Calculated properties

1. Sb4Se3 [R-3m], -3% biaxial strain in the (0001) plane: rev-vdW-DF2 relative change in the (0001) interplanar spacing 4.141 %
2. F6 Li2 Te1 [No. 162], P3̄1m-type order, 67% pairs of dissimilar atoms: DFT-HSE06 atomic volume 11.6 A^3/atom
3. Hg1 K1 N3 O6 [No. 146]: DFT-r2SCAN lowest ω_opt(Γ) (< 0 if imaginary) 60.03 cm^-1
4. Co1 O6 Sb2 [No. 162]: DFT-PBEsol magnetic moment 0.33 Bohr magnetons per atom
5. Bi3 Ga3 In1 P1 [No. 25]: PET-MAD-S 1.6 (machine-learned potential) G_VRH 23.44 GPa, E_Hill 59.54 GPa, Poisson's ratio (Hill) 0.270, longitudinal sound speed in the polycrystalline material 3.316 km s⁻¹, shear sound speed (polycrystalline) 1.861 km s⁻¹, Debye temperature Θ_D from the average sound velocity 198.2 K
6. C1 Ge3 Si4 [No. 156]: DFT-HSE06 atomic volume 18.4 A^3/atom
7. La3 Mg1 Ru1 [No. 221]: MACE-MPA-0 (machine-learned potential) bulk elastic modulus 45 GPa
8. C2 N2 Ti1 W3 [No. 156]: AM05 DOS within ~0.2 eV of E_F 0.450 states/eV per atom, largest local spin magnetic moment μ_spin 0.000 Bohr magnetons
9. cubic antiperovskite Ba₃SnO, under biaxial strain of +3% in the (001) plane, other dimensions fixed: DFT-HSE06 calculated VBM–CBM gap 0.00 eV
10. C4 Ge1 Si3 [No. 38], P = 3 GPa: DFT-r2SCAN atomic volume 11.0 A^3/atom
11. laitakarite (Bi4Se3) [R-3m], +2.4% uniaxial strain along [11-20]: rVV10 E(ε) − E(0) 2.431 meV/atom, uniaxial normal stress (compression negative) 1.051 GPa
12. As2 Cr1 V1 [No. 26]: DFT-HSE06 calculated VBM–CBM gap 0.00 eV
13. Ga1 Pd6 Te1 [No. 123]: DFT-HSE06 calculated VBM–CBM gap 0.00 eV
14. O2 Y3 [No. 166]: MACE-MPA-0 (machine-learned potential) bulk elastic modulus 86 GPa
15. infinite-layer SrCuO2 [P4/mmm], -1.2% biaxial strain in the (100) plane: DFT-PBEsol atomic volume 12.7 A^3/atom
16. Al2 Cu1 P1 Se2 [No. 119]: DFT-PBEsol atomic volume 21.0 A^3/atom
17. Ba2 Pb1 Sr1 Te4 [No. 10], with the lattice vectors of Ba₂SrCaTe₄: DFT-PBEsol Debye temperature Θ_D from the average sound velocity 180.7 K
18. As1 Co1 Ni1 [No. 62]: MACE-MPA-0 (machine-learned potential) lowest ω_opt(Γ) (< 0 if imaginary) 71.06 cm^-1
19. Y4ScP5 [I4/m]: DFT-r2SCAN enthalpy of formation -1.83 eV/atom
20. Co2 Ga1 Hf2 Pt2 Zn1 [No. 115], under uniaxial strain of +2.25% in the [110] direction: DFT-PBEsol magnetic moment 0.23 Bohr magnetons per atom
21. Ge1 Rh2 Si1 Sr1 [No. 107]: HISS lowest ω_opt(Γ) (< 0 if imaginary) 133.6 cm^-1
22. Hg2 Pb2 S1 Se3 [No. 160]: PBE0 calculated E_g^dir 1.672 eV
23. Bi2 Ge1 Hg1 [No. 122], under uniaxial strain of -1.6% in the [110] direction: DFT-PBEsol DOS within ~0.2 eV of E_F 0.188 states/eV per atom, E(ε) − E(0) 1.212 meV/atom, uniaxial normal stress (compression negative) -0.622 GPa
24. L10 NiFe [P4/mmm]: EAM (force field) ΔE relative to P42/mmc 1.75 meV/atom
25. Li1 Lu1 Rh1 Sb1 [No. 216], with the lattice vectors of LiScRhSb: DFT-r2SCAN stiffness matrix element C44 92.12 GPa, Poisson's ratio (Hill) 0.289, longitudinal sound speed in the polycrystalline material 4.795 km s⁻¹, shear sound speed (polycrystalline) 2.614 km s⁻¹, Debye temperature Θ_D from the average sound velocity 341.4 K
26. Ba1 Ir1 O6 Pt1 [No. 149]: DFT (LDA) (remark: doubtful: it includes the strain energy of another functional's geometry) enthalpy of formation -1.45 eV/atom
27. Zn2SiO4 [I-42d], at 2.5 GPa: DFT-HSE06 calculated VBM–CBM gap 4.75 eV; vs measured: Zn2SiO4 (willemite, R-3) at ambient pressure: band gap 5.4 eV
28. C1 Co1 Ir2 Mg1 [No. 123]: SevenNet-l3i5 (machine-learned potential) atomic volume 12.8 A^3/atom
29. BaRuF6 [R-3m]: DFT-r2SCAN enthalpy of formation -2.92 eV/atom
30. Cu1 K1 S3 U1 [No. 63], under uniaxial strain of +0.5% in the [001] direction: AM05 magnetic moment 0.33 Bohr magnetons per atom
31. RhPt2Cu4Ni [I4/mmm], -0.5% biaxial strain in the (001) plane: r2SCAN+SOC atomic volume 12.7 A^3/atom
32. Au1 Nb2 [No. 140]: DFT-PBEsol atomic volume 17.9 A^3/atom